Computed values

| crystal | symmetry | case | method | remark | result |
|---|---|---|---|---|---|
| tetragonal CaMnSeO4 | P4/mmm, no. 123 | - | r2SCAN+U | - | crystallographic density D_x 3.33 g/cm^3; energy relative to competing phases 391 meV/atom |
| CuGaVO5 | Pnma | - | r2SCAN+U | - | cell volume per atom 12 Å^3/atom |
| MgSc2TaS6 | I-4m2 | no spin | r2SCAN+rVV10 | - | cell volume per atom 21 Å^3/atom |
| ZnInMoO4 | Imma | start: HSE06 | spin-polarised G0W0 from HSE06 (with r2SCAN+U's spin-orbit coupling added) | - | HSE06+G0W0 band gap with spin-orbit coupling 2.23 eV; splitting between majority- and minority-spin CBMs (HSE06-based G0W0, SOC included) 0.00 eV; energy of the lowest unoccupied d state above the CBM (G0W0 on HSE06, with SOC) 1.70 eV |
| CuAu-type NiPt | - | - | OFR2 | - | crystallographic density D_x 16.32 g/cm^3; electronic density of states at the Fermi level N(E_F) 1.17 per eV per atom |
| orthorhombic FeGa2Sn | Pnma, no. 62 | - | r2SCAN | - | cell volume per atom 17 Å^3/atom |
| tetragonal Sr2CaSi2O7 | P-42_1m, no. 113 | - | HSE06 | - | theoretical minimum vertical gap between the valence and conduction bands 6.15 eV |
| tetragonal Ti3V2Fe10Sn2Ge2Sb | I4/mmm, no. 139 | - | r2SCAN | the magnetic order is undecided | maximum local moment m_max 2.01 Bohr magnetons; saturation magnetic polarisation J_s 0.00 T; modulus of the electron spin polarization P(E_F) 0.00 % |
| rhombohedral Hf4Ta2C3N2 | R-3m, no. 166 | - | r2SCAN | - | cell volume per atom 13 Å^3/atom |
| orthorhombic AgAu2O4 | Cmmm, no. 65 | - | r2SCAN | - | G 15 GPa; Young's modulus 41 GPa |
| rhombohedral ScZr2N3I2 | R3m, no. 160 | - | HSE06 | - | theoretical minimum vertical gap between the valence and conduction bands 2.65 eV; theoretical energy gap including spin-orbit interaction 1.12 eV |
| rock-salt CrS | - | - | r2SCAN | - | total magnetic moment per atom 0.0 μ_B/atom |